When the Na-B pair (Na$_{\mathrm{Mg}}$–B$_{\mathrm{Mg}}$) in rock-salt MgO (charge 0, atom: B with 3 O at 1.40 to 1.43 Å, 2 Mg at 2.43 to 2.44 Å and 1 Na at 2.44 Å, part of the defect) is calculated with r2SCAN ΔSCF (remark: such values missed their lab check, which had only other elements), the ΔE$_B$(B 1s) relative to B_Mg (q = +1) is -0.64 eV, the initial-state term of ΔE$_B$(B 1s) (reference: B on the Mg site, defect charge +1) is -0.68 eV and the final-state relaxation contribution to the B 1s BE shift (reference: B on the Mg sublattice at charge +1) is 0.04 eV.
When the B-As pair (B$_{\mathrm{Ga}}$–As$_{\mathrm{Ga}}$) in zinc-blende GaAs [F$\bar{4}$3m] (charge +2, atom: B with 4 As at 2.15 to 2.20 Å, part of the defect) is calculated with PBEsol ΔSCF on r2SCAN geometries (remark: such values missed their lab check, which had only other elements; one k-point can split like atoms by about 0.3 eV), the ΔE$_B$(B 1s) relative to B_Ga (q = 0) is 0.48 eV.